Computed values

At the optB88-vdW level, the (010) surface of Ca2MgSbBi [Cmc21] (8.7 Å film) shows a calculated minimum direct energy gap of 0.517 eV.
According to GGA-PBEsol, Ta substituting for Nb in Hf3NbN4 [R-3m] (1 in 4) has a substitution energy of 0.18 eV.
According to GGA-PBEsol, the (010) facet of CdZn3S3Se [Cm] (9.8 Å thick film) has a surface energy γ of 0.41 J m-2.
According to GGA-PBEsol, MnAu12Ag3 [P4/mmm] has a DOS spin polarization near EF of -12.30 % and a largest local magnetic moment (spin contribution) of 4.170 μ_B.
According to HSE, Hf2Ti3C4 [C2/m] has an electronic DOS in a window of about ±0.4 eV centered on the Fermi energy of 0.204 states/eV per atom.
At the r²SCAN level, the (101) facet of MgLa2Co2 [P4/mbm] (8.7 Å thick film) shows a calculated Eg of 0.00 eV.
According to GGA-PBEsol, the (001) facet of FeCo6Ni5 [Immm] (10.3 Å thick film) has a surface energy γ of 2.79 J m-2.
At the r²SCAN level, Li3CeBi2 [C2/m] shows a magnetic moment of 0.17 Bohr magnetons per atom.
According to r²SCAN+D4, the (101) facet of tricalcium aluminate (Ca3Al2O6) [I4/mmm] (3.6 Å thick film) has an electron affinity (EA) of 1.90 eV.
According to GGA-PBEsol, S substituting for Se in Sc2CuSe [P21/m] (1 in 8) (remark: doubtful: it relaxed to a cell whose proportions differ from the given one's by over 8%) has an electronic DOS in a window of about ±0.4 eV centered on the Fermi energy of 0.682 states/eV per atom.
At the HSE level, the (100) facet of NbPt4Pd2 [C2/m] (8.7 Å thick film) shows a calculated Eg of 0.00 eV.
According to r²SCAN, the (110) facet of CsPdBr3 [C2/c] (6.3 Å thick film) has a calculated minimum direct energy gap of 1.293 eV.